First-principles data

When LaH(CN2) (P21/m) (species: H2O) is calculated with DFT (r2SCAN), the −ΔE$_{rxn}$ for H$_{2}$O uptake is 2.79 eV per molecule and the first-step H$_{2}$O uptake by mass is 7.5 %.
When barium orthothiosilicate (No. 62) is calculated with a fit to the RPA's screening (on r2SCAN's bands), the range-separation parameter is 1.26 Å⁻¹.
When the calcium molybdenum oxide CaMo$_{2}$O$_{7}$ (No. 2) is calculated with DFT (r2SCAN), the formation energy per atom is -2.4 eV/atom.
We ran GW (G0W0@r2SCAN) on Cs$_{2}$Au$_{2}$Bi intermetallic (No. 164) (start: r²SCAN) and found that its calculated band gap E$_{g}$ is 2.0 eV.